r2SCAN ΔSCF run on amorphous In-Zn oxide (In:Zn = 5:1), In atom (with a share of the trapped electrons; neighbours O at 2.12, 2.16 and 2.32 Å; nearest metal In at 2.82 Å; 2.87 Å from the defect) at interstitial H (charge -1; as a hydroxyl; nearest metals In at 2.4 Å, In at 2.6 Å, In at 2.6 Å, In at 2.9 Å and In at 3.0 Å) (remark: not checked against measurements; a learned potential made the glass; it may ionize in a larger cell; metals trap two of the electrons, and in HSE06 such forms are almost never as stable as charge +1; includes a lasting rearrangement of the glass; without the cell's charged background, about 0.2 eV higher per unit of positive charge) finished: EB(In 3d) − ⟨EB(In 3d, defect-free film)⟩ = -0.14 eV
ωB97M-V/C-PCM//B3LYP-D4 run on reaction H2O2 + SiH(OH)(GeH3)2 → H2O + SiH(OH)(GeH3)(OGeH3) in aqueous solution, in pure water, 1 M undissociated molecules, continuum solvation only (remark: checked against only a few measurements) finished: ΔG at 25 °C = -452.2 kJ mol⁻¹
HSE06 on r2SCAN geometries run on InGaZnO4 (amorphous), Ga atom (bonded to 5 O; 3.48 Å from the defect) at an O vacancy holding two H (charge 0; as two H on metals; the missing O was bonded to 1 Ga and 2 Zn; nearest metals Zn at 1.5 Å, Zn at 2.7 Å, Zn at 2.8 Å, Zn at 3.5 Å and Ga at 3.5 Å) (remark: such values missed their lab check; a learned potential made the glass; the structure isn't a minimum in HSE06; includes a lasting rearrangement of the glass) finished: ⁷¹Ga NMR quadrupolar coupling parameter C_Q = -13.9 MHz
rev-vdW-DF2 run on N2H4 on Cp-precovered Mo(110) (2.3 Cp/nm²), cell cross-section 1.75 nm^2 finished: nearest surface Mo distance from adsorbate N = 2.30 Å, length of the N–H bond in the adsorbed state = 1.03 Å, nitrogen–nitrogen bond length in the adsorbate = 1.46 Å
scalar-relativistic r2SCAN run on B + Ar system (two neutral atoms in free space), most stable electronic state found finished: energy difference ΔE between the second-lowest and lowest electronic configurations found at a separation of 0.7 Å = 0.48 eV, energy difference ΔE between the second-lowest and lowest electronic configurations found at a separation of 0.8 Å = 0.87 eV, energy difference ΔE between the second-lowest and lowest electronic configurations found at a separation of 1 Å = 0.98 eV, energy difference ΔE between the second-lowest and lowest electronic configurations found at a separation of 1.1 Å = 0.75 eV, energy difference ΔE between the second-lowest and lowest electronic configurations found at a separation of 1.2 Å = 0.57 eV, energy difference ΔE between the second-lowest and lowest electronic configurations found at a separation of 1.3 Å = 0.48 eV
PBE0-D3(BJ)//ωB97X-D3(BJ) run on non-resonant production of the fragment ion pair Pd⁺ + OAc⁻ by electron impact on gaseous Pd(OAc) (remark: not checked against measurements) finished: 0 K thermochemical threshold energy = 8.06 eV
CCSD(T)//ωB97X-D3(BJ) run on gaseous HC3N, name: cyanoacetylene finished: vertical ionization potential = 11.85 eV, AIE = 11.62 eV, EA_ad = 0.09 eV
ωB97M-V/SMD//B3LYP-D4 run on third transition state (TS3) in the mechanism by which NH3 breaks the Si–O bond of Si(OSiH3)F2-OSiH3 (a cluster representing SiO2) in water, 3 further explicit waters, etchant at 1 mol/L, associative path; at this point: 3 H transfers finished: WBI(Si–O_leaving) = 0.50, IAO charge on the central Si atom = 1.88 e, IAO charge on the leaving O = -0.99 e